Computed values

DFT (r2SCAN) gives orthorhombic Hf4Mn2In5 (space group Pbam) a volume of 20 Å³ per atom.

DFT (r2SCAN) gives Au7ZnAl2 (space group I4/mmm) a volume of 18 Å³ per atom.

r²SCAN+rVV10 predicts that monoclinic As2Te2S (space group P21/c) has a volume of 28 Å³ per atom.

r²SCAN+rVV10 gives orthorhombic ScAsTe (space group Pnma) a volume of 22 Å³ per atom.